DFT results

At the DFT (PBE) level, Ge7Si3 in R3m (+3% uniaxial strain along [0001]) shows an E_strain of 8.768 meV/atom and a uniaxial stress (tension positive) of 4.085 GPa.
At the DFT (PBEsol) level, Al5P3As2 in I-4m2 shows a hole conductivity effective mass (directional harmonic mean) of 0.317 mₑ.
At the HSE06@PBE level, CaPbSn2O6 (calcium lead tin oxide) in P4/mmm shows a theoretical minimum direct energy gap of 4.426 eV.
According to PET-MAD-S 1.6 (machine-learned potential), IrPtSi2 (iridium platinum silicide) in Pmc2_1 (+1.8% shear strain between [010] and [100]) has an E_strain of 1.849 meV/atom and a shearing stress (τ) of 2.248 GPa.
At the rev-vdW-DF2 level, Sn2Si4C5Ge in P3m1 (-1% biaxial strain in the (0001) plane) shows a relative change in the (0001) interplanar spacing of 0.144 %.
At the HSE06 hybrid DFT level, Li7TaO6 (lithium tantalum oxide) in R3 shows a theoretical bandgap energy of 6.06 eV.
According to revPBE, Li3Hg in Fm-3m has a lowest optical phonon frequency at Γ (imaginary shown as negative) of 174.5 cm-1.
At the PET-OMAD-S (machine-learned potential) level, sulvanite-type Cu3TaS4 shows a bulk modulus K of 42 GPa.